crystal, space group, functional, shortest distance between two atoms [Å]
monoclinic MgPb intermetallic, "C2/m, monoclinic", GGA-PBEsol, 3.107
monoclinic ordered Zr0.5Ti0.5O2, "P21, monoclinic", DFT-LDA, 1.874
monoclinic Co3Pd4 intermetallic, "C2/m, monoclinic", DFT-LDA, 2.476
beta-FeP4, C2/c, GGA-PBEsol, 2.167
monoclinic MnSbS2Br, "C2/m, monoclinic", GGA-PBEsol, 2.458
monoclinic Sn2Si3CGe4, "Cm, monoclinic", GGA-PBE, 1.916
monoclinic lanthanum lutetium oxide (LaLuO3), "P21/m, monoclinic", r²SCAN, 2.197
monoclinic ordered Hf0.5Ti0.5O2, "P21, monoclinic", GGA-PBEsol, 1.878